## O adatom on the Si-terminated Mo3Si(110) surface, most favorable site of the most weakly adsorbed atom at a surface coverage of 10.3 O atoms per nm² (7 per supercell), the rest left on the surface
rev-vdW-DF2 results
frozen-host frequency of the lowest-lying of the three vibrational modes of the oxygen atom: 309 cm^-1
O vib. freq. (fixed host, 2nd highest of 3 modes): 423 cm^-1
highest of the three O normal-mode frequencies in a rigid host: 630 cm^-1

## subsurface interstitial O under the Si-terminated hexagonal MoSi2(10-11) surface, the most weakly bound atom of an adsorbed layer of 5.6 O atoms/nm² (4 per cell), with the others left on the surface, most stable site up to 2.15 Å deep
rev-vdW-DF2 results
frozen-host frequency of the lowest-lying of the three vibrational modes of the oxygen atom: 359 cm^-1
O vib. freq. (fixed host, 2nd highest of 3 modes): 420 cm^-1
highest of the three O normal-mode frequencies in a rigid host: 520 cm^-1